According to PW91, cobalt monogermanide (P6$_{3}$/mmc) has a DOS near E$_{F}$ (about ±0.2 eV) of 0.550 states/eV per atom and a Fermi-surface average of v$_{F}$ of 5.037 10⁵ m/s. At the DFT (PBE) level, IrIn$_{2}$ (Fddd) (under biaxial strain of -0.8% in the (010) plane) shows a lattice parameter along the a axis of 5.365 Å, a unit-cell edge length b of 10.04 Å, a unit-cell edge length c of 18.14 Å, a ρ of 11.47 g/cm³, an average nearest-neighbor distance ⟨d$_{NN}$⟩ of 2.750 Å and a smallest first-neighbour distance of iridium of 2.723 Å. According to r2SCAN meta-GGA, M-yttrium niobate (remark: doubtful) has an electron effective mass of 1.64 mₑ. At the DFT (PBEsol) level, Cu2ScAlO4 (P-3m1) shows a calculated lowest direct band-gap energy E$_{dir}$ of 2.192 eV. At the DFT (PBE) level, In$_{2}$GaAs$_{2}$Sb (I4mm) (remark: doubtful) shows a DOS near E$_{F}$ (about ±0.2 eV) of 0.575 states/eV per atom. At the DFT-LDA level, PtMoTe$_{4}$ (P$\bar{6}$m2) ((0001) biaxial strain, ε$_{∥}$ = +2%, ε$_{⊥}$ = 0) shows a DOS near E$_{F}$ (about ±0.2 eV) of 0.548 states/eV per atom. According to DFT (PBEsol), Sr$_{4}$Bi$_{3}$ (I$\bar{4}$3d) (under uniaxial strain of +1.2% in the [111] direction) has a calculated E$_{gap}$ of 0.00 eV. According to PET-OMat-S (machine-learned potential), LiScTe$_{2}$ (R$\bar{3}$m) has an E$_{form}$ of -1.18 eV atom⁻¹. According to DFT (PBE), Sn$_{2}$GeAs$_{4}$ (P2$_{1}$/m) has an E$_{form}$ of 0.16 eV atom⁻¹. According to DFT (PBEsol), CaZrPd$_{4}$Bi$_{2}$ (R$\bar{3}$m) (under an applied pressure of 2 GPa) has a lattice parameter along the a axis of 4.745 Å, a unit-cell edge length c of 23.71 Å, a ρ of 10.51 g/cm³ and an average nearest-neighbor distance ⟨d$_{NN}$⟩ of 2.781 Å. At the vdW-DF2 level, PbTiBr$_{6}$ (R3) shows a cell volume per atom of 33.1 Å^3/atom. At the PBEsol+D3(BJ) level, MgHg$_{3}$Ge$_{2}$Se$_{8}$ (C2) ((001) biaxial strain, ε$_{∥}$ = +1.6%, ε$_{⊥}$ = 0) shows a calculated lowest direct band-gap energy E$_{dir}$ of 0.390 eV.